Simulation summary

* NH2/NH-terminated amorphous Si3N4 (4.3 NH2/nm², 4.3 NH/nm²), reaction N-H* + NiCp2 → N-Ni(C5H5)* + CpH (NiCp2 = bis(cyclopentadienyl)nickel), 1.16 nm² slab cell, gas phase at 10 Pa: transition-state theory on r2SCAN+rVV10 (remark: this method missed its lab check on sticking probabilities; a lower path may exist; a spin crossing wasn't calculated; its edge-sharing tetrahedra may be unusually reactive; one patch of a glass that a learned potential made; the slab has a lower form) log10 of the net rate per site in s⁻¹, ignoring competing reactions (150 °C) -10.9, log10 of the net rate per site in s⁻¹, ignoring competing reactions (250 °C) -9.2, log10 of the net rate per site in s⁻¹, ignoring competing reactions (350 °C) -8.1, log10 of the net rate per site in s⁻¹, ignoring competing reactions (450 °C) -7.2
* pristine TiN(100), reaction 2 PC6H6O3* → PC6H6O2* + PC6H5O3* + HO* at a full inhibitor layer of phenylphosphonic acid (bound by PhPO3H2 → PC6H6O3* + ½ H2; 4.5 per nm²), simulation cell cross-section 1.78 nm²: transition-state theory on r2SCAN+rVV10 (remark: this method missed its lab check on layers' densities and losses; a higher saddle may lie on the way; faster ways of decomposing weren't searched; other bonds change too; the product can fall back, so it assumes a further step that takes 1 s; the products may lie far above their lowest places; with estimated vibrations) log10 of the net rate per site in s⁻¹, ignoring competing reactions (150 °C) -16.7, log10 of the net rate per site in s⁻¹, ignoring competing reactions (250 °C) -13.4, log10 of the net rate per site in s⁻¹, ignoring competing reactions (350 °C) -11.1, log10 of the net rate per site in s⁻¹, ignoring competing reactions (450 °C) -9.4
* amorphous HfO2 with 6.7 OH per nm², reaction O-H* + HfCpCl3 → O-Hf(C5H5)Cl2* + HCl (HfCpCl3 = trichloro(cyclopentadienyl)hafnium) at a full inhibitor layer of butanethiol (bound by BuSH + OH* → C4H9S* + H2O; 3.3 per nm²), less one molecule per cell,, 1.19 nm² cell, gas at 10 Pa: transition-state theory on HSE06-D3(BJ)//r2SCAN+rVV10 (remark: not checked against measurements; one patch of a glass that a learned potential made; with estimated vibrations) log10 of the net rate per site in s⁻¹, ignoring competing reactions (150 °C) 1.3, log10 of the net rate per site in s⁻¹, ignoring competing reactions (250 °C) 3.4, log10 of the net rate per site in s⁻¹, ignoring competing reactions (350 °C) 3.9
* pristine W(110), reaction Hf(NEtMe)4 → Hf(NEtMe)3* + NEtMe* (Hf(NEtMe)4 = tetrakis(ethylmethylamido)hafnium) at a full inhibitor layer of aniline (bound by aniline → C6H6N* + ½ H2; 2.7 per nm²), 1.48 nm² slab cell, gas phase at 10 Pa: transition-state theory on r2SCAN+rVV10 (remark: not checked against measurements; from a constrained structure, not a true saddle; the final products' energy is unknown; the inhibitors move aside, over an unknown barrier; with estimated vibrations) log10 of the net rate per site in s⁻¹, ignoring competing reactions (150 °C) -38.1, log10 of the net rate per site in s⁻¹, ignoring competing reactions (250 °C) -32.2, log10 of the net rate per site in s⁻¹, ignoring competing reactions (350 °C) -28.1
* pristine Ru(0001), reaction C5H7N2* + H2 → IMe + H* at a full inhibitor layer of 1,3-dimethylimidazol-2-ylidene (bound by IMe → C5H7N2* + ½ H2; 3.8 per nm²), 1.57 nm² slab cell, gas phase at 10 Pa: transition-state theory on r2SCAN+rVV10 (remark: this method missed its lab check on layers' densities and losses; a barrierless path may exist; the loss may only thin the layer; the saddle may be that of another motion) log10 of the net rate per site in s⁻¹, ignoring competing reactions (150 °C) -9.0, log10 of the net rate per site in s⁻¹, ignoring competing reactions (250 °C) -5.5, log10 of the net rate per site in s⁻¹, ignoring competing reactions (350 °C) -3.2, log10 of the net rate per site in s⁻¹, ignoring competing reactions (450 °C) -1.5
* Si0.5Ge0.5(100) whose mixed Si-Ge dimers bear OH on Si and H on Ge, on alternating sides of the row, reaction O-H* + MoO2Cl2 → O-MoOCl2(OH)*, 1.22 nm² slab cell, gas phase at 10 Pa: transition-state theory on r2SCAN+rVV10 (remark: this method missed its lab check on sticking probabilities; a lower, reacted state exists; one random arrangement of the alloy; the product can fall back, so it assumes a further step that takes 1 s; with estimated vibrations) log10 of the net rate per site in s⁻¹, ignoring competing reactions (150 °C) -2.2, log10 of the net rate per site in s⁻¹, ignoring competing reactions (250 °C) -4.4, log10 of the net rate per site in s⁻¹, ignoring competing reactions (350 °C) -6.0, log10 of the net rate per site in s⁻¹, ignoring competing reactions (450 °C) -7.1
* pristine Cu(111), reaction C4H9S* → C4H9* + S* at a full inhibitor layer of butanethiol (bound by BuSH → C4H9S* + ½ H2; 6.1 per nm²), simulation cell cross-section 1.48 nm²: transition-state theory on rev-vdW-DF2//r2SCAN+rVV10 (remark: r2SCAN+rVV10 missed its lab check on layers' densities and losses; the product can fall back, so it assumes a further step that takes 1 s; the products may lie far above their lowest places; with estimated vibrations) log10 of the net rate per site in s⁻¹, ignoring competing reactions (150 °C) -14.9
* bare (001) face of TiSi2 in the C54 structure (Strukturbericht notation), reaction C4H9S* → C4H9* + S* at a full inhibitor layer of butanethiol (bound by BuSH → C4H9S* + H*; 5.1 per nm²), simulation cell cross-section 1.57 nm²: transition-state theory on r2SCAN+rVV10 (remark: this method missed its lab check on layers' densities and losses; the loss may only thin the layer; the product can fall back, so it assumes a further step that takes 1 s; the products may lie far above their lowest places; the slab has a lower form; with estimated vibrations) log10 of the net rate per site in s⁻¹, ignoring competing reactions (150 °C) -5.3, log10 of the net rate per site in s⁻¹, ignoring competing reactions (250 °C) -4.2, log10 of the net rate per site in s⁻¹, ignoring competing reactions (350 °C) -3.5, log10 of the net rate per site in s⁻¹, ignoring competing reactions (450 °C) -3.0
* H–Si(110) (every top-layer Si singly H-terminated), reaction Si-H* + RuO4 → Si-(RuO4·H)*, 1.25 nm² slab cell, gas phase at 10 Pa: transition-state theory on r2SCAN+rVV10 (remark: this method missed its lab check on sticking probabilities; a lower path may exist; a lower, reacted state exists; an electron probably moves on adsorption) log10 of the net rate per site in s⁻¹, ignoring competing reactions (150 °C) 2.5, log10 of the net rate per site in s⁻¹, ignoring competing reactions (250 °C) 2.2, log10 of the net rate per site in s⁻¹, ignoring competing reactions (350 °C) 2.1, log10 of the net rate per site in s⁻¹, ignoring competing reactions (450 °C) 2.0
* W native oxide, modeled as a-WO3 with 4.1 OH/nm², reaction O-H* + MoO2Cl2 → O-MoO2Cl* + HCl at a full inhibitor layer of 3-hexyne (bound by hexyne + H* → C6H11*; 2.7 per nm²), less one molecule per cell,, 1.46 nm² slab cell, gas phase at 10 Pa: transition-state theory on r2SCAN+rVV10 (remark: not checked against measurements; one patch of a glass that a learned potential made; the top may be a constrained point on the way into the layer; with estimated vibrations) log10 of the net rate per site in s⁻¹, ignoring competing reactions (250 °C) 0.9, log10 of the net rate per site in s⁻¹, ignoring competing reactions (400 °C) 0.6, log10 of the net rate per site in s⁻¹, ignoring competing reactions (550 °C) 0.4
* amorphous MoO3 with 4.1 OH per nm² (a model of molybdenum's native oxide), carrying the product of O-H* + MoO2(acac)2 → O-MoO2(acac)* + Hacac, reaction MoO2(acac)* + H2 → (MoO2(acac)·H2)* (with its H-H bond parted), 1.46 nm² slab cell, gas phase at 10 Pa: transition-state theory on rev-vdW-DF2//r2SCAN+rVV10 (remark: not checked against measurements; from a constrained structure, not a true saddle; one patch of a glass that a learned potential made; the precursor's own reaction is doubtful; with estimated vibrations) log10 of the net rate per site in s⁻¹, ignoring competing reactions (150 °C) -16.7, log10 of the net rate per site in s⁻¹, ignoring competing reactions (250 °C) -12.7, log10 of the net rate per site in s⁻¹, ignoring competing reactions (350 °C) -10.5, log10 of the net rate per site in s⁻¹, ignoring competing reactions (450 °C) -10.3
* amorphous SiO2 at 4.1 OH·nm⁻² bearing the O-Mo(PhEt)(PhEt·H)* species left when Mo(PhEt)2 reacts with O-H* and the H goes onto one ethylbenzene ring, reaction Mo(PhEt)(PhEt·H)* + H2 → MoH(PhEt)(PhEt·H)* + H* (with that H on an atom that held the fragment, and then MoC16H22 leaves to the gas), 1.45 nm² slab cell, gas phase at 10 Pa: transition-state theory on rev-vdW-DF2//r2SCAN+rVV10 (remark: not checked against measurements; a lower path may exist; an approximate top, which may be no true saddle; an upper limit; one patch of a glass that a learned potential made; the precursor's own reaction is doubtful; the saddle covers only part of the step; the slab has a lower form) log10 of the net rate per site in s⁻¹, ignoring competing reactions (150 °C) -8.1, log10 of the net rate per site in s⁻¹, ignoring competing reactions (250 °C) -5.9, log10 of the net rate per site in s⁻¹, ignoring competing reactions (350 °C) -4.4, log10 of the net rate per site in s⁻¹, ignoring competing reactions (450 °C) -3.3
* pristine Pt(111), reaction C4H7O* → C3H7* + CO* at a full inhibitor layer of butanal (bound by butanal → C4H7O* + ½ H2; 5.4 per nm²), simulation cell cross-section 1.67 nm²: transition-state theory on r2SCAN+rVV10 (remark: this method missed its lab check on layers' densities and losses; other bonds change too; the loss may only thin the layer; the product can fall back, so it assumes a further step that takes 1 s; the products may lie far above their lowest places; the reference surface relaxed to a lower form; with estimated vibrations) log10 of the net rate per site in s⁻¹, ignoring competing reactions (150 °C) -5.8, log10 of the net rate per site in s⁻¹, ignoring competing reactions (250 °C) -2.1, log10 of the net rate per site in s⁻¹, ignoring competing reactions (350 °C) 0.3, log10 of the net rate per site in s⁻¹, ignoring competing reactions (450 °C) 1.2
* a-Al2O3 with a surface OH coverage of 7.2 per nm², reaction MoCl5 → MoCl4* + Cl* at a full inhibitor layer of phenylphosphonic acid (bound by PhPO3H2 + OH* → PC6H6O3* + H2O; 3.6 per nm²), 1.11 nm² slab cell, gas phase at 10 Pa: transition-state theory on rev-vdW-DF2//r2SCAN+rVV10 (remark: not checked against measurements; a higher saddle may lie on the way; an unconfirmed saddle; one patch of a glass that a learned potential made; the product can fall back, so it assumes a further step that takes 1 s; the slab has a lower form; with estimated vibrations) log10 of the net rate per site in s⁻¹, ignoring competing reactions (250 °C) -25.7, log10 of the net rate per site in s⁻¹, ignoring competing reactions (400 °C) -23.0, log10 of the net rate per site in s⁻¹, ignoring competing reactions (550 °C) -21.3
* hydroxylated rutile SnO2(110), with 4.7 terminal OH and 4.7 bridging OH per nm², reaction O-H* + MoF6 → O-MoF5* + HF, 1.29 nm² cell, gas at 10 Pa: transition-state theory on r2SCAN+rVV10 (remark: this method missed its lab check on sticking probabilities; a lower path may exist; a proton moves first, over the path's highest saddle; includes a surface proton's move; other bonds change too; sensitive to the slab's thickness) log10 of the net rate per site in s⁻¹, ignoring competing reactions (150 °C) 4.2, log10 of the net rate per site in s⁻¹, ignoring competing reactions (250 °C) 4.0, log10 of the net rate per site in s⁻¹, ignoring competing reactions (350 °C) 3.5, log10 of the net rate per site in s⁻¹, ignoring competing reactions (450 °C) 3.0
* bare Mo(110), reaction C6H17N2Si* → CH2* + C5H15N2Si* at a full inhibitor layer of bis(dimethylamino)dimethylsilane (bound by SiMe2(NMe2)2 → SiC6H17N2* + ½ H2; 2.0 per nm²), 1.54 nm² cell: transition-state theory on r2SCAN+rVV10 (remark: this method missed its lab check on layers' densities and losses; faster ways of decomposing weren't searched; the product can fall back, so it assumes a further step that takes 1 s; the products may lie far above their lowest places; with estimated vibrations) log10 of the net rate per site in s⁻¹, ignoring competing reactions (150 °C) 4.5, log10 of the net rate per site in s⁻¹, ignoring competing reactions (250 °C) 3.5, log10 of the net rate per site in s⁻¹, ignoring competing reactions (350 °C) 2.9, log10 of the net rate per site in s⁻¹, ignoring competing reactions (450 °C) 2.4
* wurtzite CoO(0001) with 5.7 bridging OH per nm² (a model of cobalt's native oxide), reaction C6H11O* + H2O → C6H12O + OH* at a full inhibitor layer of 3-hexyne (bound by hexyne + H* → C6H11*; 2.8 per nm²), 1.40 nm² cell, gas at 10 Pa: transition-state theory on HSE06-D3(BJ)//r2SCAN+rVV10 (remark: r2SCAN+rVV10 missed its lab check on layers' densities and losses; a higher saddle may lie on the way; includes a rearrangement of the surface; the top comes before the co-reactant splits) log10 of the net rate per site in s⁻¹, ignoring competing reactions (150 °C) -6.1, log10 of the net rate per site in s⁻¹, ignoring competing reactions (250 °C) -4.8, log10 of the net rate per site in s⁻¹, ignoring competing reactions (350 °C) -3.9, log10 of the net rate per site in s⁻¹, ignoring competing reactions (450 °C) -3.2
* 4H-SiC(0001), with one OH on each top Si atom, reaction O-H* + RuCp2 → O-Ru(C5H5)* + CpH (RuCp2 = bis(cyclopentadienyl)ruthenium), 0.98 nm² cell, gas at 10 Pa: transition-state theory on r2SCAN+rVV10 (remark: this method missed its lab check on sticking probabilities; a lower path may exist; on the hexagonally stacked one of this polytype's two terraces) log10 of the net rate per site in s⁻¹, ignoring competing reactions (150 °C) -29.0, log10 of the net rate per site in s⁻¹, ignoring competing reactions (250 °C) -23.5, log10 of the net rate per site in s⁻¹, ignoring competing reactions (350 °C) -19.7, log10 of the net rate per site in s⁻¹, ignoring competing reactions (450 °C) -16.9
* pristine Si–Co–Si trilayer-terminated CoSi2(111), reaction [C6H5N]H* + MoO2Cl2 → [C6H5N]MoOCl2(OH)* at a full inhibitor layer of aniline (bound by aniline → C6H6N* + H*; 3.6 per nm²), 1.10 nm² slab cell, gas phase at 10 Pa: transition-state theory on optB88-vdW//r2SCAN+rVV10 (remark: not checked against measurements; an unconfirmed saddle; the product can fall back, so it assumes a further step that takes 1 s; with estimated vibrations) log10 of the net rate per site in s⁻¹, ignoring competing reactions (250 °C) -11.8, log10 of the net rate per site in s⁻¹, ignoring competing reactions (400 °C) -12.3, log10 of the net rate per site in s⁻¹, ignoring competing reactions (550 °C) -12.7